* (101) α-cristobalite SiO2 bearing 4.9 NH2 groups per nm², etch step (*O)3SiF + HF(g) + H2O(g) → (*O)2SiF2 + *OH + H2O(g) (HF breaking the Si-O back bond, with H2O as the proton's relay), 1.63 nm² surface cell: r2SCAN+rVV10 (remark: the surface is metastable, as it has a lower form) calculated energy gap Eg of the thin slab with its surface states prior to the reaction 5.26 eV, calculated electronic band gap of the thin slab model at the end of the step, including surface states, with any evolved gas removed 5.33 eV
* amorphous Si3N4 with 4.3 NH2 and 4.3 NH per nm², etch step (*N)SiF3 + HF(g) + NH3(g) → *NH + NH3(g) + SiF4(g) (HF breaking the last Si-N back bond, with NH3 as the proton's relay; once the site has reacted with 2 HF), at the Si that starts bonded to F at 1.58, F at 1.58, F at 1.58 and N at 1.67 Å, whose 1.67 Å bond breaks, 1.16 nm² cell: HSE06-D3(BJ)//r2SCAN+rVV10 (remark: its edge-sharing tetrahedra may be unusually reactive; one patch of a glass that a learned potential made; one site of one small amorphous model; the surface is metastable, as it has a lower form) calculated electronic band gap of the thin slab model at the end of the step, including surface states, with any evolved gas removed 4.25 eV, vacuum-referenced energy of the slab's highest occupied state after reaction and desorption of any volatile product -5.11 eV, lowest unoccupied energy level of the slab relative to vacuum after the reaction step and removal of any gaseous product -0.85 eV